Ru at the coincidence interface of Rh(111) with β-Si3N4(0001), most stable site, one solute atom per 1.56 nm², matched at 25:3 surface cells, rotated by 30°, Si3N4 strained by 2% and 2% by DFT (r2SCAN) (remark: an idealized interface, with no sites tried inside the Si3N4) → distance between the ruthenium solute and its closest rhodium neighbor 2.62 Å, Q_Bader(Ru solute) 0.26 e, Hirshfeld-projected local moment on the Ru impurity atom 0.00 μB, Ru solute Voronoi volume 13.5 Å3